Simulation summary

Formula & Symmetry & System & measured & Theory & Surface formation energy [J m-2] \\
\hline
Co4Mn2GeSi & P4/mmm, tetragonal & (113) face & - & r2SCAN & 2.35 \\
Fe8TaZrHf2 & P3m1, trigonal & (10-10) face & - & r2SCAN & 2.55 \\
α-MnSO4 & - & (111) face & - & r²SCAN+U & 0.53 \\
Fe2P-type Pt2Ge & P-62m & (10-11) surface & - & r2SCAN & 1.29 \\
GaTlAs2 & I-42d, tetragonal & (001) face & - & r²SCAN+rVV10 & 0.71 \\
Ge3N4 & I-43d, cubic & (321) face & - & r2SCAN & 2.08 \\
K2AsSe3 & C2/m, monoclinic & (33-1) face & - & r²SCAN+rVV10 & 0.28 \\
Mn11V3Nb4 & P4/mmm, tetragonal & (112) face & - & r2SCAN & 2.14 \\
normal spinel Al2MgO4 & - & (100) face & Al2MgO4 (spinel, Fd-3m): mean surface energy = 1.8 J/m² (surface enthalpy, average over faces, derived indirectly, oxide melt solution calorimetry) & r2SCAN & 1.41 \\
MnZr4Si & P4/mcc, tetragonal & (100) face & - & r2SCAN & 2.20 \\
Nb3Te & Pm-3n & (321) surface & - & r2SCAN & 1.76 \\
KFe2Ge3O11H3 & P63/m, hexagonal & (10-10) face & - & r²SCAN+U & 0.84 \\
BiMo2WNb4 & Pmmm, orthorhombic & (001) face & - & r2SCAN & 1.95 \\
VCu3O4 & C2/c, monoclinic & (31-2) face & - & r2SCAN & 0.47 \\
SnIr6ScB & F-43m, cubic & (331) face & - & r2SCAN & 2.45 \\
FeNiP & P-62m & (30-32) surface & - & r2SCAN & 1.47 \\